Calculated properties

TS3 (SiH2(GeH3)-GeH3 + HF, Si–Ge cleavage path, SiGe cluster model, aq.), 6 further explicit waters, etchant at 1 mol/L, associative path; at this point: H transfer by ωB97M-V/SMD//B3LYP-D4 => Si–Ge(leaving group) Wiberg bond index 0.03, net atomic charge of the silicon centre from intrinsic atomic orbitals 0.93 e, IAO atomic charge on the departing Ge atom -0.15 e
the second transition state in the aqueous cleavage of the Si-Ge bond of SiH2(OH)-GeH3 (a cluster model of SiGe) by water (helped by NH3), 3 further explicit waters, etchant at 1 mol/L, associative path; at this point: Si-Ge breaks by ωB97M-V/SMD//B3LYP-D4 => Si–Ge(leaving group) Wiberg bond index 0.39, net atomic charge of the silicon centre from intrinsic atomic orbitals 1.23 e, IAO atomic charge on the departing Ge atom -0.24 e